a free-standing (111) slab of monoclinic (P21/c) HfO2 with 3 cation layers (clean slab) was studied in r2SCAN on r2SCAN+rVV10 geometries (remark: not checked against measurements), where its surface formation energy (mean of both faces) equals 1.47 J m⁻², its energy with respect to the bulk monoclinic (P21/c) phase equals 742.3 meV per cation and its abs(E_vac(top face) − E_vac(bottom face)) equals 0.00 eV.
One impact of a neutral 8 eV He atom on clean W(100) (incident along the normal, on a line that passes 1.41 Å from W at the top and 1.74 Å from W at the top, slab at 0 K, at the moment of the greatest force on the projectile) was studied in r2SCAN molecular dynamics (remark: one trajectory, not a mean), where its F_projectile equals 13.2 eV/Å, its internuclear distance between the projectile and the closest W atom equals 1.43 angstrom and its height of the topmost host atom minus that of the projectile equals 0.12 angstrom.
A surface O atom (bonded to Zn and Ga, and to Si of the adsorbate; 0.5 Å below the adsorbate-free surface's top heavy atom) beside intact adsorbed SiH(NMe2)3 on bare amorphous InGaZnO4 (coverage 0.86 per nm²) was studied in r2SCAN ΔSCF on r2SCAN+rVV10 geometries (remark: its lab check passed, but had no case like this; one small patch, and a learned potential made the glass; at best metastable, as a reacted form is lower; a bond of the surface opens), where its O 1s core ionization energy (relative to the vacuum level of the surface with no adsorbate, calibrated using one experimental peak) equals 535.88 eV, its EB(O 1s) − EB(substrate O 1s) equals -0.16 eV, its O 1s XPS shift due to initial-state effects, measured from the substrate's own peak equals -0.57 eV and its O 1s core-level shift from the substrate line (final-state part only) equals 0.41 eV.
Within transition-state theory on HSE06-D3(BJ)//r2SCAN+rVV10, the reaction [C6H6N]* + Ru(tmm)(CO)3 → [C6H6N]Ru(tmm)(CO)2* + CO (Ru(tmm)(CO)3 = tricarbonyl(trimethylenemethane)ruthenium) at a full inhibitor layer of aniline (bound by aniline + OH* → C6H6N* + H2O; 2.7 per nm²), less one molecule per cell, on amorphous TiO2 film surface with an areal OH density of 4.1/nm² (10 Pa gas pressure, 1.46 nm² cell) (remark: not checked against measurements; from a constrained structure, not a true saddle; one patch of a glass that a learned potential made; with estimated vibrations) is found to have a common logarithm of the forward reaction rate coefficient (per second, from the adsorbed state) at 250 °C of -7.1.
Within HSE06 hybrid DFT, the point defect V_Zr in baddeleyite (zirconia) (charge -1, spin 1/2, about C1 symmetry, nucleus: O with 2 Zr at 1.92 to 1.97 Å, 2.57 Å from the atom with the most spin) (remark: the state is in doubt) is found to have a ¹⁷O A-tensor eigenvalue of smallest magnitude of -0.70 MHz, an oxygen-17 hyperfine interaction tensor eigenvalue with the middle absolute value of -1.09 MHz, a ¹⁷O A-tensor eigenvalue of largest magnitude of -10.8 MHz and a core correction A1c to the ¹⁷O Fermi-contact hyperfine coupling of 2.48 MHz.
Re substituting for Mo at the Σ5 (310)[001] symmetric tilt grain boundary in bcc Mo (Re boundary coverage Γ = 1/(0.31 nm²), extension normal to the boundary at 0 K with the in-plane lattice clamped, bicrystal with 52 sites, least width 5.2 Å and 13 Å between adjacent boundaries) was studied in RPBE (remark: not checked against measurements; usually a few % past an instability), where its ideal tensile strength (maximum normal stress) equals 24.5 GPa.
Within r2SCAN meta-GGA, a Zn atom (neighbours O at 1.89 and 1.90 Å; nearest metal Zn at 2.63 Å; 1.75 Å from the defect) with the most spin in its sphere at an O vacancy holding one H (charge 0; as H on metal; the missing O was bonded to 1 Ga and 3 Zn; nearest metals Zn at 1.6 Å, Zn at 1.7 Å, Zn at 1.8 Å, Zn at 3.5 Å and Zn at 3.5 Å) in amorphous multicomponent oxide with In, Ga and Zn cations in a mole ratio of 1:3:6 (remark: not checked against measurements; a learned potential made the glass; the isotropic part lacks core polarization; this form is never the stable one in HSE06) is found to have a contact hyperfine coupling to the Zn-67 nucleus of 451 MHz, a zinc-67 principal hyperfine parameter A of smallest magnitude of 439 MHz, a ⁶⁷Zn hyperfine coupling Ayy (intermediate-magnitude principal value) of 443 MHz and a largest-magnitude principal value of the ⁶⁷Zn hyperfine tensor of 471 MHz.
Y-doped tetragonal (P42/nmc) HfO2 with Y on 6.25% of cation sites and compensating vacancies on 1.56% of O sites (epitaxially strained to the (001) plane of the polar phase at 0% biaxial strain, in its own lowest-energy orientation, single Hf30Y2O63 SQS) was studied in DFT-LDA (remark: the same calculation in r2SCAN+rVV10 missed its lab check; the tetragonal cell is distorted, and is tetragonal only on average; linear only in small fields), where its mean strain-clamped static permittivity, electronic plus ionic equals 32.9, its clamped static out-of-plane κ for a fourfold axis lying in the film plane equals 37.0, its lowest principal static dielectric constant at constant strain equals 21.1, its intermediate principal static dielectric constant (strain-clamped) equals 32.9 and its maximum principal value of the clamped static dielectric tensor (constant strain) equals 44.7.